DFT results

1. alpha-cristobalite SiO₂ (101) surface carrying 4.9 × 10¹⁴ single silanols/cm², band of the O-H stretch of weakly hydrogen-bonded OH bonded to Si (the higher in wavenumber of 2 such; one mode per cell) at the reacting site before the step O-H* + Ir(MeCp)(chd) → O-Ir(chd)* + MeCpH (chd = 1,3-cyclohexadiene), 1.6 nm² supercell: DFT-PBEsol (remark: not checked against measurements) infrared intensity (per cell, field normal to the surface) 1.6 km/mol